Calculations on SiI2OCH(CH3)2(ads) → SiIOCH(CH3)2(ads) + I(ads) on C54-TiSi2(131) (Si/Ti termination, a < b < c) with rev-vdW-DF2 yield a TS Si···I distance (bond cleavage) of 3.14 Å, an imaginary frequency of the transition state (magnitude, rigid slab) of 39 cm^-1, a net Bader charge on the adsorbate in the activated complex of -0.77 e and a ΔZPE‡ (forward) of -0.01 eV.